formula, space group, system, method, remark, result
K2AuAgO4, Amm2, -, MACE-MPA-0 (machine-learned potential), -, lowest zone-center optical phonon frequency (negative if imaginary) 82.26 cm⁻¹
SnAu2SrS4, I222, "(100) face, d_slab = 12.9 Å", SevenNet-l3i5 (machine-learned potential), -, surface energy 0.21 J/m²
SnCd2Pb2Se5, R-3m, "(100) face, d_slab = 10.7 Å", DFT-PBEsol, -, electron affinity χ 4.34 eV
BeSiP2, Pmn2_1, -, DFT-PBEsol, -, cell volume per atom 16.5 Å3/atom
GaScMg, Pnma, "(001) face, d_slab = 4.1 Å", DFT (LDA), -, calculated energy gap 0.00 eV
Pd3Co7, P-6m2, -, DFT-PBEsol, -, C13 134.4 GPa; C33 393.6 GPa; C44 78.72 GPa; largest local magnetic moment (spin contribution) 1.893 μB; Poisson's ratio (Hill) 0.314
InY2P, R-3m, "V(P)⁰ defect, supercell size: 28 atoms, reference: pure elements", DFT (LDA), doubtful: it includes the strain energy of another functional's geometry, formation energy 4.26 eV
Hg2MgTe3, Cm, "Se(Te) defect (next to 2 Hg and 2 Mg), 1-in-18 replacement", DFT-r2SCAN, -, lattice parameter a 7.959 Å; unit-cell parameter b 13.78 Å; cell length c 7.555 Å; average nearest-neighbor distance at the 4-coordinate dopant site 2.676 Å; relative change in volume per atom -1.182 %
Rb2KTa2NbO9, P3m1, -, DFT-r2SCAN, doubtful, harmonic average of the effective mass of holes over crystal directions 1.503 m_0
FeYSi, P4/nmm, "(100) face, d_slab = 12.0 Å", rev-vdW-DF2, doubtful: it includes the strain energy of another functional's geometry, surface energy 1.94 J/m²
Al16Pt7Ti6, Fm-3m, -, MACE-MPA-0 (machine-learned potential), -, ΔEf -0.82 eV per atom
SnAu4Sr, F-43m, "Au(Sn)⁰ defect, cell size N_atoms = 24", DFT-HSE06, -, calculated HOMO-LUMO gap 0.000 eV
Al3Ag3Co2, Cm, "(010) face, d_slab = 4.3 Å", DFT-r2SCAN, -, net spin moment 0.41 Bohr magnetons per atom
Zr4Se3Te5, Pm, "nanosheet, 1-layer-thick film", HSE06+D3(BJ), doubtful, calculated energy gap 0.24 eV
Al6NiRu5, P4/mmm, "Mn(Ru) defect (site 3 of 3), 1-in-20 replacement", MGGAC, -, DOS within ~0.4 eV of EF 0.551 states/eV per atom; spin polarisation of the electronic states near the Fermi level -3.29 %; total magnetic moment per cell 3.751 μB; largest local magnetic moment (spin contribution) 3.467 μB
Cu3NiTi4, Pmm2, -, SevenNet-0 (machine-learned potential), -, cell volume per atom 14.2 Å3/atom
Rh3InPbS2, R-3m, "neutral Pb vacancy, 28-atom cell, from the pure elements", DFT-HSE06, doubtful: it includes the strain energy of another functional's geometry, formation energy 3.00 eV
Bi3ScO6, P2_1/c, "V(Sc)⁰ defect, cell size N_atoms = 40", DFT-r2SCAN, -, total magnetic moment per cell 1 μB; largest local magnetic moment (spin contribution) 0.196 μB
SnGe, P6_3mc, "(10-10) face, d_slab = 11.2 Å, hydrogen termination", DFT (LDA), -, electron affinity χ 4.23 eV
LiC2O2, C2/m, "Si(C) defect (site 2 of 2), 1-in-20 replacement", DFT-HSE06, -, lattice parameter a 7.390 Å; unit-cell parameter b 9.560 Å; cell length c 3.326 Å; mean nearest-neighbor distance dNN of the dopant site 1.551 Å; relative change in volume per atom 1.557 %
GaRbP, C2/m, -, rMS-RPBEl, -, harmonic average of the effective mass of holes over crystal directions 0.458 m_0
AlSc4N5, I4/m, "V(Sc)⁰ defect, cell size N_atoms = 30", DFT-PBEsol, -, largest local magnetic moment (spin contribution) 0.174 μB
Hg3Cd3SeTe5, Pmm2, "V(Cd)⁰ defect (site 1 of 3), supercell size: 24 atoms, reference: pure elements", DFT-r2SCAN, -, formation energy 2.87 eV
InAl2Si3C3N3, P31m, -, DFT-PBEsol, -, polycrystalline longitudinal elastic wave velocity vl 9.436 km s⁻¹; polycrystalline transverse sound velocity 5.568 km s⁻¹; ΘD (elastic) 824.1 K